Relaxed structures from a DFT study of Li on Ga's site next to Ti on Ga's site in Ga2O3 (C2/m); on the Ga site with 4 O at a mean 1.84 Å and the Ga site with 6 O at a mean 2.00 Å

They can include metastable forms, forms that only their symmetry keeps from distorting, and reference structures, such as a clean host or a free molecule. Many lattices were held, and may come from another functional. Learned potentials proposed many of the starting structures, and made any amorphous part.

A supercell with the defect (66 Ga, 1 Li, 102 O and 1 Ti atoms, charge +2, net moment 3 μB), relaxed in HSE06:
170
Lattice="-3.3507 -4.5598 -11.2842 -1.3888 -12.1593 5.641 -10.8679 6.0797 -5.6454" pbc="T T T"
Ga -13.506 1.514 -15.274
O -13.059 -4.568 -13.495
O -13.048 -1.52 -13.507
O -13.048 1.532 -13.498
Ga -10.164 -3.037 -12.969
Ga -10.176 -0.003 -12.957
O -9.189 -1.518 -12.664
O -9.194 -4.556 -12.622
Ga -13.409 -6.089 -12.36
Ga -13.395 -3.033 -12.363
Ga -13.381 -0.006 -12.345
O -11.504 -6.092 -11.66
O -11.509 -3.047 -11.666
O -11.513 0.002 -11.651
O -5.392 -4.558 -11.64
O -13.554 -7.578 -10.92
O -7.445 -6.079 -10.91
O -13.547 -4.599 -10.907
O -7.453 -3.047 -10.915
O -13.551 -1.537 -10.927
Ga -11.683 -10.657 -10.251
Ga -11.661 -7.656 -10.337
Ga -11.66 -4.513 -10.327
Ga -5.545 -6.08 -10.233
Ga -5.565 -3.047 -10.235
Ga -11.68 -1.507 -10.236
Ga -11.677 1.518 -10.231
O -3.631 -6.077 -9.921
O -9.777 -1.53 -9.916
O -9.77 1.517 -9.935
O -9.803 -7.586 -9.827
O -9.802 -4.58 -9.826
Ga -8.781 -9.118 -9.62
Ga -8.761 -6.083 -9.61
Ga -8.787 -3.044 -9.62
Ga -8.79 -0.007 -9.629
O -12.037 -12.157 -9.09
O -12.02 -9.104 -9.098
O -5.888 -7.595 -9.069
O -11.923 -6.086 -9.07
O -5.896 -4.564 -9.073
O -12.016 -3.061 -9.087
O -5.89 -1.521 -9.079
O -12.028 0.003 -9.077
O -11.987 3.06 -9.096
O -8.324 -12.153 -7.85
O -8.333 -0.005 -7.856
O -8.34 -9.105 -7.843
O -8.353 -6.081 -7.827
O -8.344 -3.053 -7.843
Ga -5.447 -13.678 -7.308
Ga -5.437 -10.642 -7.303
Ga -11.614 -9.147 -7.325
Ga -5.393 -7.602 -7.307
Ga -5.398 -4.562 -7.313
Ga -11.619 -3.013 -7.313
Ga -5.448 -1.52 -7.306
Ga -11.569 0.006 -7.3
Ga -11.568 3.043 -7.307
Li -11.633 -6.08 -7.162
O -4.451 -12.164 -7.009
O -10.587 -10.634 -7.029
O -4.43 -9.134 -7.002
O -4.415 -6.079 -7.015
O -4.429 -3.025 -7.033
O -10.593 -1.524 -7.017
O -10.582 1.523 -7.022
O -10.57 4.559 -7.04
O -10.571 -7.625 -6.898
O -10.573 -4.535 -6.89
Ga -8.67 -13.676 -6.694
Ga -8.669 -10.639 -6.691
Ga -8.57 -7.603 -6.659
Ga -8.571 -4.557 -6.659
Ga -2.555 -3.075 -6.656
Ga -8.674 -1.518 -6.691
Ga -8.673 1.519 -6.706
O -6.783 -13.686 -6.008
O -6.773 -10.641 -6.004
O -12.934 -9.099 -6.032
O -6.727 -7.603 -6.001
O -13.022 -6.077 -5.953
O -6.727 -4.558 -6.005
O -6.774 -1.517 -6.011
O -6.785 1.52 -6.018
O -8.838 -12.159 -5.285
O -8.8 -9.124 -5.282
O -8.772 -6.081 -5.288
O -2.692 -4.559 -5.273
O -8.798 -3.039 -5.28
O -2.737 -1.53 -5.285
O -8.834 -0.006 -5.288
O -8.83 3.041 -5.302
Ga -6.96 -12.164 -4.606
Ga -6.925 -9.131 -4.585
Ga -13.088 -7.584 -4.608
Ga -6.895 -6.085 -4.577
Ga -6.921 -3.034 -4.59
Ga -6.954 0 -4.604
Ga -6.955 3.04 -4.605
O -11.109 -7.606 -4.499
O -11.109 -4.556 -4.492
O -5.032 -15.213 -4.275
O -5.043 -12.164 -4.274
O -5.017 -9.115 -4.26
O -4.999 -6.084 -4.261
O -5.022 -3.044 -4.265
O -11.158 -1.521 -4.282
O -5.046 0.005 -4.268
O -11.158 1.521 -4.27
Ga -4.071 -13.692 -4.039
Ga -4.064 -10.641 -4.032
Ga -10.159 -9.134 -4.011
Ga -4.013 -7.601 -3.974
Ga -10.15 -6.083 -4.048
Ga -4.027 -4.557 -3.969
Ga -10.157 -3.03 -4.01
Ga -4.063 -1.513 -3.97
Ga -10.172 0.002 -3.989
Ga -10.164 3.039 -3.998
O -7.272 -10.65 -3.434
O -7.267 -7.605 -3.439
O -7.264 -4.562 -3.441
O -7.276 -1.521 -3.437
O -7.29 1.52 -3.448
O -9.761 -6.088 -2.266
O -3.591 -13.629 -2.236
O -3.592 -10.689 -2.228
O -9.731 -9.113 -2.238
O -3.569 -7.609 -2.196
O -3.572 -4.552 -2.197
O -9.734 -3.06 -2.23
O -3.589 -1.513 -2.202
O -3.591 1.523 -2.208
Ga -6.838 -10.642 -1.661
Ga -6.817 -7.602 -1.666
Ga -6.796 -4.566 -1.677
Ga -6.806 -1.52 -1.674
O -5.818 -12.16 -1.362
O -5.831 -9.13 -1.386
O -5.824 -6.087 -1.372
O -11.963 -4.552 -1.388
O -5.836 -3.041 -1.336
Ti -3.865 -12.159 -1.096
Ga -10.056 -7.606 -1.07
Ga -10.061 -4.582 -1.086
Ga -3.955 -9.08 -1.005
Ga -3.916 -6.071 -1.045
Ga -3.918 -3.034 -1.04
Ga -3.925 0.006 -1.045
O -2.072 -9.136 -0.378
O -8.172 -7.592 -0.386
O -2.041 -6.08 -0.354
O -8.166 -4.567 -0.398
O -2.036 -3.032 -0.36
O -10.214 -6.067 0.335
O -4.133 -10.622 0.356
O -4.095 -7.594 0.376
O -4.095 -4.548 0.372
Ga -2.224 -10.649 1.037
Ga -2.203 -7.589 1.058
Ga -2.201 -4.554 1.054
O -6.436 -9.104 1.361
O -6.428 -6.068 1.366
Ga -5.465 -10.627 1.667
Ga -5.445 -7.59 1.666
O -2.489 -12.156 2.219
O -2.51 -9.134 2.191
O -2.546 -6.076 2.211
Ga -2.083 -12.158 4.003

A supercell with the defect (66 Ga, 1 Li, 102 O and 1 Ti atoms, charge +2, net moment 1 μB), relaxed in HSE06:
170
Lattice="-3.3507 -4.5598 -11.2842 -1.3888 -12.1593 5.641 -10.8679 6.0797 -5.6454" pbc="T T T"
Ga -13.506 1.514 -15.274
O -13.06 -4.568 -13.495
O -13.048 -1.52 -13.507
O -13.048 1.532 -13.498
Ga -10.164 -3.038 -12.97
Ga -10.176 -0.004 -12.957
O -9.189 -1.519 -12.665
O -9.194 -4.556 -12.622
Ga -13.409 -6.089 -12.36
Ga -13.395 -3.033 -12.364
Ga -13.38 -0.006 -12.345
O -11.504 -6.092 -11.66
O -11.509 -3.047 -11.666
O -11.513 0.002 -11.651
O -5.392 -4.558 -11.64
O -13.553 -7.578 -10.919
O -7.444 -6.079 -10.91
O -13.547 -4.599 -10.908
O -7.453 -3.048 -10.915
O -13.551 -1.537 -10.927
Ga -11.683 -10.657 -10.25
Ga -11.659 -7.655 -10.337
Ga -11.66 -4.512 -10.328
Ga -5.545 -6.08 -10.233
Ga -5.565 -3.047 -10.235
Ga -11.68 -1.506 -10.236
Ga -11.677 1.518 -10.231
O -3.631 -6.077 -9.92
O -9.777 -1.53 -9.917
O -9.77 1.517 -9.935
O -9.802 -7.586 -9.831
O -9.803 -4.581 -9.826
Ga -8.781 -9.119 -9.62
Ga -8.761 -6.084 -9.61
Ga -8.787 -3.044 -9.62
Ga -8.79 -0.008 -9.63
O -12.037 -12.157 -9.09
O -12.019 -9.104 -9.098
O -5.888 -7.595 -9.069
O -11.924 -6.084 -9.07
O -5.896 -4.564 -9.072
O -12.016 -3.06 -9.087
O -5.89 -1.521 -9.079
O -12.028 0.003 -9.077
O -11.986 3.06 -9.095
O -8.324 -12.154 -7.85
O -8.334 -0.006 -7.856
O -8.341 -9.105 -7.843
O -8.354 -6.081 -7.827
O -8.344 -3.054 -7.843
Ga -5.447 -13.678 -7.308
Ga -5.437 -10.642 -7.303
Ga -11.615 -9.148 -7.324
Ga -5.392 -7.602 -7.307
Ga -5.397 -4.562 -7.312
Ga -11.62 -3.012 -7.313
Ga -5.448 -1.52 -7.306
Ga -11.569 0.006 -7.3
Ga -11.568 3.043 -7.306
Li -11.633 -6.081 -7.162
O -4.451 -12.164 -7.009
O -10.587 -10.635 -7.028
O -4.43 -9.133 -7.002
O -4.414 -6.079 -7.015
O -4.429 -3.025 -7.033
O -10.593 -1.525 -7.018
O -10.582 1.523 -7.021
O -10.57 4.559 -7.04
O -10.572 -7.627 -6.892
O -10.574 -4.534 -6.892
Ga -8.67 -13.676 -6.694
Ga -8.669 -10.639 -6.691
Ga -8.57 -7.603 -6.659
Ga -8.571 -4.558 -6.659
Ga -2.555 -3.075 -6.655
Ga -8.674 -1.519 -6.692
Ga -8.673 1.519 -6.707
O -6.783 -13.686 -6.007
O -6.772 -10.641 -6.004
O -12.935 -9.1 -6.031
O -6.727 -7.603 -6.001
O -13.022 -6.077 -5.953
O -6.726 -4.558 -6.005
O -6.774 -1.518 -6.011
O -6.785 1.52 -6.018
O -8.838 -12.159 -5.285
O -8.799 -9.124 -5.281
O -8.772 -6.08 -5.288
O -2.692 -4.559 -5.273
O -8.798 -3.04 -5.281
O -2.738 -1.529 -5.284
O -8.835 -0.007 -5.289
O -8.83 3.041 -5.302
Ga -6.959 -12.164 -4.606
Ga -6.925 -9.131 -4.585
Ga -13.089 -7.584 -4.608
Ga -6.895 -6.085 -4.577
Ga -6.921 -3.034 -4.59
Ga -6.955 -0.001 -4.604
Ga -6.955 3.04 -4.605
O -11.109 -7.607 -4.499
O -11.109 -4.556 -4.491
O -5.031 -15.212 -4.275
O -5.043 -12.164 -4.274
O -5.016 -9.116 -4.26
O -4.999 -6.084 -4.261
O -5.022 -3.045 -4.265
O -11.158 -1.522 -4.282
O -5.046 0.005 -4.268
O -11.158 1.521 -4.269
Ga -4.07 -13.692 -4.038
Ga -4.063 -10.641 -4.032
Ga -10.159 -9.134 -4.011
Ga -4.013 -7.602 -3.974
Ga -10.15 -6.083 -4.048
Ga -4.027 -4.558 -3.969
Ga -10.157 -3.03 -4.01
Ga -4.063 -1.514 -3.97
Ga -10.172 0.002 -3.989
Ga -10.164 3.039 -3.998
O -7.272 -10.65 -3.434
O -7.267 -7.605 -3.439
O -7.264 -4.562 -3.442
O -7.276 -1.521 -3.437
O -7.29 1.519 -3.448
O -9.761 -6.088 -2.266
O -3.59 -13.628 -2.235
O -3.592 -10.689 -2.228
O -9.731 -9.114 -2.238
O -3.569 -7.609 -2.196
O -3.571 -4.552 -2.197
O -9.734 -3.06 -2.23
O -3.589 -1.513 -2.201
O -3.591 1.523 -2.208
Ga -6.838 -10.642 -1.661
Ga -6.817 -7.602 -1.666
Ga -6.796 -4.566 -1.677
Ga -6.806 -1.521 -1.674
O -5.818 -12.161 -1.362
O -5.831 -9.13 -1.386
O -5.823 -6.087 -1.372
O -11.962 -4.552 -1.387
O -5.836 -3.041 -1.337
Ti -3.865 -12.159 -1.096
Ga -10.055 -7.607 -1.07
Ga -10.06 -4.583 -1.086
Ga -3.955 -9.08 -1.005
Ga -3.916 -6.071 -1.044
Ga -3.918 -3.035 -1.04
Ga -3.925 0.005 -1.045
O -2.072 -9.136 -0.377
O -8.172 -7.592 -0.386
O -2.041 -6.08 -0.354
O -8.165 -4.568 -0.398
O -2.036 -3.032 -0.359
O -10.213 -6.067 0.336
O -4.133 -10.622 0.357
O -4.095 -7.595 0.376
O -4.094 -4.549 0.372
Ga -2.224 -10.65 1.037
Ga -2.203 -7.59 1.058
Ga -2.201 -4.555 1.054
O -6.436 -9.104 1.361
O -6.427 -6.069 1.366
Ga -5.465 -10.628 1.667
Ga -5.445 -7.59 1.666
O -2.488 -12.156 2.22
O -2.51 -9.134 2.191
O -2.546 -6.076 2.211
Ga -2.083 -12.158 4.003
